First-principles data

compound & symmetry & system & method & defect formation enthalpy ΔH$_{f}$ [eV] \\
\hline
orthorhombic titanium zinc oxide (Ti$_{3}$ZnO) & Cmcm & neutral vacancy on the zinc sublattice (V$_{\mathrm{Zn}}$), 30-atom host supercell, chemical potentials taken from the elemental phases & r²SCAN & 2.3 \\